Calculated properties

an O vacancy with added 2 H near the interface of amorphous Al2O3 on monolayer MoS2, 1.5 Å into the amorphous Al2O3 from interface 1; HISS (remark: one site in one model; one charge is only metastable; includes a wider rearrangement of the stack; the defect moves or rebonds away from this site; the same calculation in HSE06 missed its lab check); Fermi level at the +2/0 charge-state crossover, relative to the monolayer MoS2 VBM: 2.34 eV